Computed values

A surface Ru atom (bonded to H and 9 Ru, and to Al of the adsorbate; 1.2 Å below the adsorbate-free surface's top heavy atom) beside intact adsorbed AlHMe2 on 0.25 ML O(hcp)/Ru(0001)-(2×2) (adsorbed at a surface density of 0.99 × 10¹⁴ per cm²) was studied in r2SCAN on r2SCAN+rVV10 geometries (remark: partly dissociated, with a bond stretched by over 18%; at best metastable, as a reacted form is lower), where its ground-state QTAIM charge of Ru equals -0.02 e and its Bader atomic charge q(Ru) in the core-hole final state, hole charge counted equals -0.33 e.